Simulation summary

We ran r2SCAN on Ti4SiN3 (space group R-3m, No. 166) and found that its volume is 10.9 Å3/atom.